Simulation summary

## a-SiBCN (8 at.% H, Si28B24N54C8H10 supercell), one Xe atom, at one cell's bottleneck, in a ring of 5 Si, 4 B, 1 C and 8 N atoms, centred 1.65 Å from the nearest atom of the undisturbed glass, closest contact Xe to H 2.00 Å
r2SCAN+rVV10 results
remark: not checked against measurements; the glass is a bond-switching model
activation energy for permeation, from the gas phase to the top of the easiest path through the glass: 1.93 eV
energy barrier for diffusion along the easiest path through the glass (highest point minus lowest-energy site): 2.16 eV
ZPE correction to the activation energy of permeation: 0.02 eV

## diamond-cubic Ge, Se_Ge defect, energetically preferred configuration in each charge state
DD-r2SCAN results
triply degenerate eigenvalue of the elastic dipole tensor (q = 0, > 0 for dilatation of the crystal): 7.0 eV